Relaxed structures from a DFT study of these cases:
- Nb in place of one Ti atom 1.0 Å below the Si-terminated C49-TiSi2(021) surface; axes a < c < b
- Nb in place of one Ti atom 1.3 Å below the Si-terminated C49-TiSi2(021) surface; axes a < c < b
- Nb in place of one Ti atom 4.2 Å below the Si-terminated C49-TiSi2(021) surface; axes a < c < b
- Nb in place of one Ti atom 4.5 Å below the Si-terminated C49-TiSi2(021) surface; axes a < c < b

They can include metastable forms, forms that only their symmetry keeps from distorting, and reference structures, such as a clean host or a free molecule. Many lattices were held, and may come from another functional. Learned potentials proposed many of the starting structures, and made any amorphous part.

A slab (1 Nb, 48 Si and 23 Ti atoms), relaxed in rev-vdW-DF2 with the first 24 atoms held:
72
Lattice="9.3262 0 0 -3.2944 8.7249 0 0 0 25.3" pbc="T T F"
Si 5.663 0.383 5.5
Si 7.674 3.291 5.5
Si 0.358 6.2 5.5
Si 3.088 2.163 5.871
Si 5.099 5.072 5.871
Si -2.217 7.98 5.871
Ti 8.273 0.728 6.526
Ti 0.958 3.636 6.526
Ti 2.968 6.545 6.526
Ti 5.544 2.615 6.798
Ti -1.771 5.523 6.798
Ti 0.239 8.431 6.798
Si 1.403 1.179 7.454
Si 3.414 4.087 7.454
Si 5.425 6.996 7.454
Si 6.144 0.051 7.824
Si 8.154 2.959 7.824
Si 0.839 5.868 7.824
Si 4.296 1.328 8.66
Si 6.307 4.237 8.66
Si -1.009 7.145 8.66
Si 9.037 0.2 9.031
Si 1.721 3.109 9.031
Si 3.732 6.017 9.031
Ti 6.914 1.667 9.703
Ti -0.401 4.575 9.7
Ti 1.61 7.484 9.703
Ti 2.174 0.645 10.008
Ti 4.186 3.555 10.008
Ti 6.196 6.462 10.008
Si 0.049 2.115 10.63
Si 2.06 5.024 10.63
Si 4.071 7.931 10.63
Si 4.777 0.996 10.984
Si 6.79 3.903 10.985
Si -0.526 6.811 10.985
Si 2.959 2.253 11.876
Si 4.97 5.16 11.878
Si -2.345 8.069 11.878
Si 7.67 1.144 12.227
Si 0.354 4.053 12.222
Si 2.366 6.962 12.227
Ti 5.548 2.614 12.842
Ti -1.762 5.517 12.843
Ti 0.241 8.428 12.842
Ti 0.813 1.588 13.134
Ti 2.822 4.495 13.134
Ti 4.836 7.403 13.136
Si 5.983 0.162 13.794
Si 8.006 3.061 13.812
Si 0.691 5.971 13.812
Si 3.491 1.885 14.221
Si 5.516 4.788 14.225
Si -1.804 7.69 14.225
Si 8.967 0.267 14.99
Si 1.625 3.175 14.992
Si 3.645 6.058 14.99
Si 6.265 2.139 15.481
Si -1.038 5.016 15.472
Si 0.939 7.925 15.481
Ti 2.11 0.695 16.027
Ti 4.116 3.597 16.027
Ti 6.145 6.498 16.022
Nb 3.488 8.334 16.209
Ti -0.554 2.521 16.255
Ti 1.467 5.444 16.254
Si 4.677 1.065 17.04
Si 6.701 3.989 17.044
Si -0.638 6.864 17.044
Si 9.165 0.127 17.329
Si 1.814 3.045 17.315
Si 3.846 5.922 17.329

A slab (1 Nb, 48 Si and 23 Ti atoms), relaxed in rev-vdW-DF2 with the first 24 atoms held:
72
Lattice="9.3262 0 0 -3.2944 8.7249 0 0 0 25.3" pbc="T T F"
Si 5.663 0.383 5.5
Si 7.674 3.291 5.5
Si 0.358 6.2 5.5
Si 3.088 2.163 5.871
Si 5.099 5.072 5.871
Si -2.217 7.98 5.871
Ti 8.273 0.728 6.526
Ti 0.958 3.636 6.526
Ti 2.968 6.545 6.526
Ti 5.544 2.615 6.798
Ti -1.771 5.523 6.798
Ti 0.239 8.431 6.798
Si 1.403 1.179 7.454
Si 3.414 4.087 7.454
Si 5.425 6.996 7.454
Si 6.144 0.051 7.824
Si 8.154 2.959 7.824
Si 0.839 5.868 7.824
Si 4.296 1.328 8.66
Si 6.307 4.237 8.66
Si -1.009 7.145 8.66
Si 9.037 0.2 9.031
Si 1.721 3.109 9.031
Si 3.732 6.017 9.031
Ti 6.915 1.668 9.703
Ti -0.401 4.575 9.701
Ti 1.609 7.483 9.703
Ti 2.175 0.646 10.008
Ti 4.185 3.554 10.008
Ti 6.195 6.463 10.005
Si 0.048 2.117 10.632
Si 2.057 5.024 10.632
Si 4.067 7.934 10.628
Si 4.778 0.995 10.984
Si 6.79 3.907 10.988
Si -0.53 6.809 10.988
Si 2.96 2.252 11.877
Si 4.963 5.169 11.864
Si -2.356 8.072 11.863
Si 7.67 1.144 12.226
Si 0.354 4.054 12.229
Si 2.366 6.962 12.226
Ti 5.554 2.607 12.841
Ti 0.25 8.425 12.841
Ti -1.766 5.519 12.856
Ti 0.815 1.586 13.134
Ti 2.826 4.494 13.134
Ti 4.83 7.406 13.142
Si 5.989 0.158 13.82
Si 8.005 3.062 13.824
Si 0.69 5.971 13.824
Si 3.5 1.879 14.221
Si 5.475 4.782 14.191
Si -1.813 7.73 14.191
Si 8.93 0.283 14.988
Si 1.634 3.169 14.994
Si 3.616 6.087 14.988
Si 6.275 2.113 15.486
Si -1.009 4.996 15.493
Si 0.967 7.925 15.486
Ti 2.115 0.68 16.009
Ti 4.132 3.598 16.009
Nb 6.16 6.488 15.992
Ti 3.474 8.344 16.247
Ti -0.532 2.516 16.275
Ti 1.48 5.426 16.275
Si 4.679 1.064 17.045
Si 6.693 3.971 17.059
Si -0.624 6.877 17.059
Si 9.153 0.107 17.32
Si 1.847 3.021 17.313
Si 3.86 5.941 17.32

A slab (1 Nb, 48 Si and 23 Ti atoms), relaxed in rev-vdW-DF2 with the first 24 atoms held:
72
Lattice="9.3262 0 0 -3.2944 8.7249 0 0 0 25.3" pbc="T T F"
Si 5.663 0.383 5.5
Si 7.674 3.291 5.5
Si 0.358 6.2 5.5
Si 3.088 2.163 5.871
Si 5.099 5.072 5.871
Si -2.217 7.98 5.871
Ti 8.273 0.728 6.526
Ti 0.958 3.636 6.526
Ti 2.968 6.545 6.526
Ti 5.544 2.615 6.798
Ti -1.771 5.523 6.798
Ti 0.239 8.431 6.798
Si 1.403 1.179 7.454
Si 3.414 4.087 7.454
Si 5.425 6.996 7.454
Si 6.144 0.051 7.824
Si 8.154 2.959 7.824
Si 0.839 5.868 7.824
Si 4.296 1.328 8.66
Si 6.307 4.237 8.66
Si -1.009 7.145 8.66
Si 9.037 0.2 9.031
Si 1.721 3.109 9.031
Si 3.732 6.017 9.031
Ti 6.912 1.67 9.699
Ti -0.396 4.572 9.701
Ti 1.606 7.485 9.699
Ti 2.173 0.646 10.008
Ti 4.184 3.555 10.008
Ti 6.194 6.464 10.017
Si 0.05 2.114 10.629
Si 2.061 5.023 10.629
Si 4.055 7.942 10.607
Si 4.775 0.997 10.985
Si 6.8 3.901 10.985
Si -0.521 6.802 10.985
Si 2.954 2.256 11.873
Si 4.982 5.132 11.886
Si -2.314 8.067 11.886
Si 7.662 1.167 12.217
Si 0.359 4.05 12.227
Si 2.342 6.961 12.217
Ti 5.55 2.611 12.841
Ti 0.245 8.427 12.841
Ti -1.76 5.515 12.853
Ti 0.811 1.586 13.136
Ti 2.823 4.498 13.135
Nb 4.823 7.411 13.131
Si 5.968 0.172 13.819
Si 8.012 3.061 13.824
Si 0.694 5.965 13.824
Si 3.488 1.887 14.213
Si 5.539 4.757 14.247
Si -1.767 7.68 14.247
Si 8.981 0.262 15.015
Si 1.628 3.173 14.993
Si 3.654 6.047 15.015
Si 6.279 2.104 15.489
Si -1.032 5.012 15.504
Si 0.976 7.924 15.489
Ti 2.123 0.689 16.018
Ti 4.126 3.587 16.018
Ti 6.146 6.497 16.022
Ti 3.489 8.334 16.244
Ti -0.538 2.514 16.262
Ti 1.479 5.432 16.262
Si 4.689 1.056 17.052
Si 6.695 3.963 17.057
Si -0.616 6.878 17.057
Si 9.147 0.112 17.333
Si 1.835 3.029 17.316
Si 3.854 5.945 17.333

A slab (1 Nb, 48 Si and 23 Ti atoms), relaxed in rev-vdW-DF2 with the first 24 atoms held:
72
Lattice="9.3262 0 0 -3.2944 8.7249 0 0 0 25.3" pbc="T T F"
Si 5.663 0.383 5.5
Si 7.674 3.291 5.5
Si 0.358 6.2 5.5
Si 3.088 2.163 5.871
Si 5.099 5.072 5.871
Si -2.217 7.98 5.871
Ti 8.273 0.728 6.526
Ti 0.958 3.636 6.526
Ti 2.968 6.545 6.526
Ti 5.544 2.615 6.798
Ti -1.771 5.523 6.798
Ti 0.239 8.431 6.798
Si 1.403 1.179 7.454
Si 3.414 4.087 7.454
Si 5.425 6.996 7.454
Si 6.144 0.051 7.824
Si 8.154 2.959 7.824
Si 0.839 5.868 7.824
Si 4.296 1.328 8.66
Si 6.307 4.237 8.66
Si -1.009 7.145 8.66
Si 9.037 0.2 9.031
Si 1.721 3.109 9.031
Si 3.732 6.017 9.031
Ti 6.919 1.665 9.705
Ti -0.397 4.573 9.705
Ti 1.609 7.484 9.714
Ti 2.174 0.646 10.014
Ti 4.188 3.555 10.01
Ti 6.196 6.459 10.01
Si 0.048 2.116 10.633
Si 2.059 5.024 10.636
Si 4.07 7.933 10.636
Si 4.781 1.017 10.976
Si 6.794 3.9 10.991
Si -0.546 6.801 10.976
Si 2.942 2.277 11.862
Si 4.978 5.155 11.886
Si -2.374 8.077 11.862
Si 7.672 1.145 12.23
Si 0.355 4.051 12.23
Si 2.397 6.939 12.233
Ti 5.555 2.604 12.851
Ti -1.757 5.517 12.851
Nb 0.262 8.416 12.858
Ti 0.812 1.588 13.133
Ti 2.828 4.491 13.144
Ti 4.84 7.401 13.144
Si 6.025 0.152 13.841
Si 8.006 3.062 13.826
Si 0.702 5.943 13.841
Si 3.485 1.916 14.218
Si 5.514 4.785 14.228
Si -1.845 7.696 14.218
Si 8.939 0.273 15.001
Si 1.619 3.175 15.001
Si 3.647 6.076 15.004
Si 6.276 2.109 15.499
Si -1.04 5.018 15.499
Si 0.983 7.917 15.515
Ti 2.117 0.686 16
Ti 4.127 3.594 16.02
Ti 6.138 6.503 16.02
Ti -0.541 2.523 16.273
Ti 1.477 5.423 16.28
Ti 3.491 8.336 16.28
Si 4.682 1.067 17.054
Si 6.691 3.971 17.059
Si -0.627 6.876 17.054
Si 9.165 0.123 17.321
Si 1.838 3.016 17.321
Si 3.853 5.933 17.326
